* orthorhombic Pt$_{4}$In$_{3}$Sn (space group Fmmm), in the unit cell of Pt$_{4}$In$_{3}$Ga: PET-OMAD-S (machine-learned potential) isotropic Poisson ratio (VRH) 0.416, longitudinal sound velocity v$_{l}$ (polycrystalline) 3.907 km/s, shear sound speed (polycrystalline) 1.479 km/s, Debye temperature Θ$_{D}$ from the average sound velocity 195.0 K
* double perovskite Ba$_{2}$ZnUO$_{6}$: GGA-PBEsol isotropic Poisson ratio (VRH) 0.323, longitudinal sound velocity v$_{l}$ (polycrystalline) 4.934 km/s, shear sound speed (polycrystalline) 2.525 km/s, Debye temperature Θ$_{D}$ from the average sound velocity 345.1 K
* InAl3STe5 (space group Cm), on the lattice of InSb3STe5: rVV10 isotropic Poisson ratio (VRH) 0.263
* Cr2NiAg (space group P4/mmm): r2SCAN meta-GGA isotropic Poisson ratio (VRH) 0.290
* cubic Cu$_{7}$Cd (space group Fm$\bar{3}$m): GGA-PBEsol isotropic Poisson ratio (VRH) 0.375, longitudinal sound velocity v$_{l}$ (polycrystalline) 4.642 km/s, shear sound speed (polycrystalline) 2.075 km/s, Debye temperature Θ$_{D}$ from the average sound velocity 300.8 K
* cubic La$_{3}$RuSi (space group Pm$\bar{3}$m): SOGGA isotropic Poisson ratio (VRH) 0.307, longitudinal sound velocity v$_{l}$ (polycrystalline) 4.030 km/s, shear sound speed (polycrystalline) 2.126 km/s, Debye temperature Θ$_{D}$ from the average sound velocity 229.1 K
* Cr2Ga2Se5 (space group P-3m1): rVV10 isotropic Poisson ratio (VRH) 0.309
* cubic Ag$_{7}$Cu (space group Fm$\bar{3}$m): BEEF-vdW isotropic Poisson ratio (VRH) 0.320, longitudinal sound velocity v$_{l}$ (polycrystalline) 3.609 km/s, shear sound speed (polycrystalline) 1.857 km/s, Debye temperature Θ$_{D}$ from the average sound velocity 236.8 K
* cubic TaMo$_{2}$ (space group Fd$\bar{3}$m), in the unit cell of TaV$_{2}$: r2SCAN meta-GGA isotropic Poisson ratio (VRH) 0.414, longitudinal sound velocity v$_{l}$ (polycrystalline) 5.972 km/s, shear sound speed (polycrystalline) 2.282 km/s, Debye temperature Θ$_{D}$ from the average sound velocity 312.8 K
* cubic K$_{2}$ZrTaO$_{6}$ (space group Fm$\bar{3}$m): DFT-LDA isotropic Poisson ratio (VRH) 0.269, longitudinal sound velocity v$_{l}$ (polycrystalline) 7.439 km/s, shear sound speed (polycrystalline) 4.180 km/s, Debye temperature Θ$_{D}$ from the average sound velocity 586.0 K
* cubic KBaSb (space group F$\bar{4}$3m): SOGGA isotropic Poisson ratio (VRH) 0.301, longitudinal sound velocity v$_{l}$ (polycrystalline) 3.026 km/s, shear sound speed (polycrystalline) 1.614 km/s, Debye temperature Θ$_{D}$ from the average sound velocity 151.3 K
* hexagonal NbMnIn (space group P6$_{3}$/mmc): GGA-PBEsol isotropic Poisson ratio (VRH) 0.325, longitudinal sound velocity v$_{l}$ (polycrystalline) 4.711 km/s, shear sound speed (polycrystalline) 2.397 km/s, Debye temperature Θ$_{D}$ from the average sound velocity 313.4 K
* cubic NbMo$_{15}$ (space group Pm$\bar{3}$m): GGA-PBEsol isotropic Poisson ratio (VRH) 0.308, longitudinal sound velocity v$_{l}$ (polycrystalline) 6.521 km/s, shear sound speed (polycrystalline) 3.435 km/s, Debye temperature Θ$_{D}$ from the average sound velocity 459.4 K
* LaPd5 (space group F-43m), on the lattice of LaCu5: GGA-PBEsol isotropic Poisson ratio (VRH) 0.372, longitudinal sound velocity v$_{l}$ (polycrystalline) 5.826 km/s, shear sound speed (polycrystalline) 2.627 km/s, Debye temperature Θ$_{D}$ from the average sound velocity 359.3 K
* hexagonal TlCuSe (space group P6$_{3}$/mmc): GGA-PBEsol isotropic Poisson ratio (VRH) 0.333, longitudinal sound velocity v$_{l}$ (polycrystalline) 3.032 km/s
* cubic NbW$_{2}$ (space group Fd$\bar{3}$m): r2SCAN meta-GGA isotropic Poisson ratio (VRH) 0.354, longitudinal sound velocity v$_{l}$ (polycrystalline) 5.033 km/s, shear sound speed (polycrystalline) 2.395 km/s, Debye temperature Θ$_{D}$ from the average sound velocity 309.1 K
* cubic CsSnCl3 (space group Pm-3m): GGA-PBEsol isotropic Poisson ratio (VRH) 0.320, longitudinal sound velocity v$_{l}$ (polycrystalline) 3.380 km/s, shear sound speed (polycrystalline) 1.740 km/s, Debye temperature Θ$_{D}$ from the average sound velocity 180.2 K
* cubic NiCdC$_{6}$N$_{6}$ (space group Fm$\bar{3}$m): r2SCAN meta-GGA isotropic Poisson ratio (VRH) 0.387
* cubic Ta$_{7}$Ge (space group Pm$\bar{3}$), in the unit cell of V$_{7}$Ge: r2SCAN meta-GGA isotropic Poisson ratio (VRH) 0.351, longitudinal sound velocity v$_{l}$ (polycrystalline) 6.030 km/s, shear sound speed (polycrystalline) 2.889 km/s, Debye temperature Θ$_{D}$ from the average sound velocity 408.1 K
* cubic Mg$_{6}$WO$_{8}$ (space group Fm$\bar{3}$m): GGA-PBEsol isotropic Poisson ratio (VRH) 0.222, longitudinal sound velocity v$_{l}$ (polycrystalline) 7.266 km/s, shear sound speed (polycrystalline) 4.346 km/s, Debye temperature Θ$_{D}$ from the average sound velocity 660.2 K
* cubic MoCr$_{4}$Zn (space group F$\bar{4}$3m): r2SCAN meta-GGA isotropic Poisson ratio (VRH) 0.304, longitudinal sound velocity v$_{l}$ (polycrystalline) 6.802 km/s, shear sound speed (polycrystalline) 3.609 km/s, Debye temperature Θ$_{D}$ from the average sound velocity 516.5 K
* cubic K2ScRuO6 (space group Fm-3m, #225): r2SCAN meta-GGA isotropic Poisson ratio (VRH) 0.247, longitudinal sound velocity v$_{l}$ (polycrystalline) 7.899 km/s, shear sound speed (polycrystalline) 4.580 km/s, Debye temperature Θ$_{D}$ from the average sound velocity 649.6 K
* Nb6FeRu (space group Pm-3): r2SCAN meta-GGA isotropic Poisson ratio (VRH) 0.342, longitudinal sound velocity v$_{l}$ (polycrystalline) 5.908 km/s, shear sound speed (polycrystalline) 2.894 km/s, Debye temperature Θ$_{D}$ from the average sound velocity 379.8 K
* cubic LiNbRhTl (space group F$\bar{4}$3m): HSE06 hybrid DFT isotropic Poisson ratio (VRH) 0.327, longitudinal sound velocity v$_{l}$ (polycrystalline) 4.675 km/s, shear sound speed (polycrystalline) 2.371 km/s, Debye temperature Θ$_{D}$ from the average sound velocity 315.2 K
* K2NbRuO6 (space group Fm-3m): r2SCAN meta-GGA isotropic Poisson ratio (VRH) 0.242, longitudinal sound velocity v$_{l}$ (polycrystalline) 8.389 km/s, shear sound speed (polycrystalline) 4.891 km/s, Debye temperature Θ$_{D}$ from the average sound velocity 702.5 K
* orthorhombic Ca$_{2}$MgCo$_{2}$ (space group Immm): HSE06 hybrid DFT (remark: doubtful) isotropic Poisson ratio (VRH) 0.374, longitudinal sound velocity v$_{l}$ (polycrystalline) 3.870 km/s, shear sound speed (polycrystalline) 1.737 km/s, Debye temperature Θ$_{D}$ from the average sound velocity 201.6 K
* WPd12 (space group Im-3): HSE06 hybrid DFT isotropic Poisson ratio (VRH) 0.355, longitudinal sound velocity v$_{l}$ (polycrystalline) 4.394 km/s, shear sound speed (polycrystalline) 2.085 km/s, Debye temperature Θ$_{D}$ from the average sound velocity 280.0 K
* rhombohedral Co$_{3}$Zn$_{4}$ (space group R$\bar{3}$m): SevenNet-l3i5 (machine-learned potential) isotropic Poisson ratio (VRH) 0.375, longitudinal sound velocity v$_{l}$ (polycrystalline) 4.470 km/s, shear sound speed (polycrystalline) 1.999 km/s, Debye temperature Θ$_{D}$ from the average sound velocity 287.8 K
* TaRhCu4 (space group F-43m): r2SCAN meta-GGA isotropic Poisson ratio (VRH) 0.320, longitudinal sound velocity v$_{l}$ (polycrystalline) 5.313 km/s, shear sound speed (polycrystalline) 2.731 km/s, Debye temperature Θ$_{D}$ from the average sound velocity 391.7 K
* cubic Nb$_{3}$Pd (space group Pm$\bar{3}$n): HSE06 hybrid DFT isotropic Poisson ratio (VRH) 0.317, longitudinal sound velocity v$_{l}$ (polycrystalline) 5.824 km/s, shear sound speed (polycrystalline) 3.017 km/s, Debye temperature Θ$_{D}$ from the average sound velocity 389.9 K
* cubic TiPt$_{4}$Cu (space group F$\bar{4}$3m), in the unit cell of TiCo$_{4}$Cu: GGA-PBEsol isotropic Poisson ratio (VRH) 0.365, longitudinal sound velocity v$_{l}$ (polycrystalline) 7.581 km/s, shear sound speed (polycrystalline) 3.496 km/s, Debye temperature Θ$_{D}$ from the average sound velocity 520.2 K
* orthorhombic In$_{3}$AlNP$_{3}$ (space group Amm2), in the unit cell of Ga$_{3}$AlNP$_{3}$: GFN1-xTB (tight binding) isotropic Poisson ratio (VRH) 0.386, longitudinal sound velocity v$_{l}$ (polycrystalline) 4.282 km/s, shear sound speed (polycrystalline) 1.843 km/s, Debye temperature Θ$_{D}$ from the average sound velocity 228.7 K